First-principles data

We ran PBEsol+DMFT on HfFeIrGa [#216] and found that its highest long-lived on-site d-electron moment in the paramagnetic (PM) phase is 0.181 Bohr magnetons, its maximum equal-time d-shell moment is 1.675 Bohr magnetons and its mass enhancement m*/m is 1.417.
When VMnRuZn [#216] is calculated with PBEsol+DMFT, the highest long-lived on-site d-electron moment in the paramagnetic (PM) phase is 2.454 Bohr magnetons and the maximum equal-time d-shell moment is 2.965 Bohr magnetons.